Measurements on unstrained NiO (NaCl type, rhombohedrally distorted, R-3m) find an ordered moment of 1.8 μB (for Ni). Calculations on NiO (R-3m) (+1.5% biaxial strain in the (0001) plane) with AM05+U yield a maximum site-projected spin moment of 1.673 μ_B.

With GGA-PBEsol, we obtain for orthorhombic IrNiGeSi (#26) a mass per unit volume of 10.66 g/cc, an average nearest-neighbor distance ⟨d$_{NN}$⟩ of 2.354 Å, a lattice parameter a of 3.414 Å, a cell length b of 5.927 Å, a lattice constant c of 5.414 Å and an average nearest-neighbor distance at the 10-coordinate Ir site of 2.626 Å.

With GGA-PBEsol, we obtain for CoNiGeSi (P21) (-0.5% biaxial strain in the (100) plane) a D(E$_F$) of 0.457 states/eV per atom, a strain energy E$_s$ of 0.530 meV atom⁻¹ and a mean biaxial stress (tension positive) of -1.420 GPa.

Calculations on monoclinic InGaPAs (#6) ((100) in-plane biaxial strain of +3%) with LDA yield a cell volume per atom of 24.5 Å3/atom.

In the lab, Pt (Fm-3m) shows a shear modulus of 64.2 GPa, a Young's modulus of 172 GPa (fcc), a C11 of 346.7 GPa (fcc, 298 K) and a C12 of 250.7 GPa (single crystal, 300 K). With GGA-PBE, we obtain for fcc Pt a density of states within about 0.2 eV of the Fermi energy of 1.886 states/eV per atom, an average band velocity magnitude at E$_F$ of 4.082 10⁵ m/s, a G$_H$ of 56.80 GPa, an isotropic Young's modulus in the Voigt–Reuss–Hill (VRH) scheme of 158.2 GPa, a c$_{11}$ of 302.3 GPa and a c$_{12}$ of 216.5 GPa.

Calculations on hexagonal CsCuI$_3$ (#194) with GGA-PBEsol yield a lattice parameter a of 7.732 Å, a lattice constant c of 6.767 Å, a mass per unit volume of 5.472 g/cc and an average nearest-neighbor distance ⟨d$_{NN}$⟩ of 2.995 Å.

With GGA-PBEsol, we obtain for orthorhombic LiLa$_4$AuO$_8$ (#65) an average electron effective mass of 1.25 m_0.

With RPBE, we obtain for cubic GeZrO$_3$ (#221) a calculated band-gap energy of 1.33 eV.